crystal; space group; functional; volume [Å³ per atom]
ZnPbSe2; R-3m; DFT (PBEsol); 22.9
ordered GaSe0.75S0.25; P3m1; PBE+D3(BJ); 23.6